Computed values

With WC, we obtain for LaYRuCu [F-43m] an average DOS within approximately ±0.2 eV of the Fermi level of 0.682 states/eV per atom and an average Fermi velocity of 4.545 10⁵ m/s.

With AM05, we obtain for Pd5AgZn4 [P4/mmm] a calculated band gap E_g of 0.00 eV.

Calculations on Sc3CuAl2 [P4/mmm] with PBEsol yield a lowest optical phonon frequency at Γ (imaginary shown as negative) of 97.89 cm^-1.

Calculations on a neutral O vacancy (site 7 of 7) in MgZn6O7 [Cm] (28-atom cell) with HSE06 yield a calculated largest energy gap near the Fermi level of 2.440 eV and a calculated highest occupied to lowest unoccupied eigenvalue gap of 2.440 eV.

With HSE06, we obtain for Ba substituting for Y in YInSe2 [R-3m] (1 in 7) a calculated largest energy gap near the Fermi level of 1.251 eV and a calculated highest occupied to lowest unoccupied eigenvalue gap of 0.000 eV.

Calculations on a neutral Cd-on-Cr antisite in CdCrF6 [R-3] (32-atom cell, from the pure elements) with PBEsol yield a formation energy E_f of 5.15 eV.

Calculations on the (100) face of Hf3NiGe2 [Pnma] (10.6 Å slab) with r2SCAN+rVV10 yield an average DOS within approximately ±0.2 eV of the Fermi level of 0.614 states/eV per atom.

Calculations on neutral V_Ga in WGa4 [Im-3m] (40 atoms/cell) with PBEsol yield a calculated highest occupied to lowest unoccupied eigenvalue gap of 0.000 eV.

Calculations on the (010) face of ordered Mg0.25Zn0.75Se0.25Te0.75 [Cm] (10.7 Å slab) with BEEF-vdW (remark: doubtful: it includes the strain energy of another functional's geometry) yield a surface energy γ of 0.26 J m⁻².

With vdW-DF3-opt2, we obtain for the (100) face of scandium nickel borocarbide [I4/mmm] (5.0 Å slab) (remark: doubtful: it includes the strain energy of another functional's geometry) a surface energy γ of 2.64 J m⁻².

With PBEsol, we obtain for Ni substituting for Pt in Mo6PtAg [Pm-3] (1 in 4) an average DOS within approximately ±0.4 eV of the Fermi level of 0.906 states/eV per atom.

With HISS, we obtain for the (110) face of half-Heusler VRuSb (10.6 Å slab) an ionization energy of 4.74 eV.

With PBEsol+DMFT, we obtain for manganese monoboride [I41/amd] a largest local d moment surviving at long times in the paramagnet of 1.087 Bohr magnetons, a maximum instantaneous local moment of a d shell of 2.150 Bohr magnetons and a quasiparticle mass renormalisation of 2.548.

With MACE-MPA-0+D3(BJ) (machine-learned potential), we obtain for K2NaSbO4 [I-4] a lowest optical phonon frequency at Γ (imaginary shown as negative) of 40.42 cm^-1.

With vdW-DF2, we obtain for the (001) surface of IrAl3 [Cmcm] (16.9 Å film) a vacuum work function of 4.10 eV.

Calculations on neutral V_Ta (16-fold site) in Ta4Cr9 [R-3m] (52 atoms/cell) with OFR2 yield an average DOS within approximately ±0.4 eV of the Fermi level of 0.911 states/eV per atom.